Simulation summary

compound & space group & system & theory & result \\
\hline
tetragonal ordered Ba$_{0.75}$Ca$_{0.25}$ & P4/mmm, #123 & in the Ba$_3$Sr lattice & r2SCAN & ρ$_0$ × λ (∥ c) 39.82 10⁻¹⁶ Ω m² \\
tetragonal Mo$_4$CuGa & I422, #97 & - & PBEsol & bulk elastic modulus 227 GPa \\
monoclinic K$_3$Lu$_3$Se$_2$S$_4$ & C2/m, #12 & - & CAM-B3LYP & transverse sound velocity v$_t$ of the polycrystalline aggregate 2.380 km s⁻¹; Debye characteristic temperature from elastic data 263.2 K \\
hexagonal AgCuAl$_2$O$_4$ & P$\bar{6}$m2, #187 & biaxially strained by +1% in the (0001) plane & PET-OMAD-S (machine-learned potential) & ΔE vs. the undeformed cell 2.234 meV/atom; avg. in-plane stress (+ = tension) 3.355 GPa \\